Compound  Space group  Theory  Remark  Mixing energy relative to In2Al3P5 and In2Al3As5 in the Imm2 structure [meV atom⁻¹]
Al3 As4 In2 P1  Imm2  HSEsol  doubtful: it includes the strain energy of another functional's geometry  0.844